Computed values

DFT-r2SCAN gives AuPdTi2 in P4/mmm an energy of formation of -0.5 eV per atom. DFT-r2SCAN gives Au3SnSr2 in Imm2 an absorption of a small sphere in water (400 to 700 nm) of 33 μm²/μm³ and an absorption of a small sphere in water (700 to 1350 nm) of 9.1 μm²/μm³.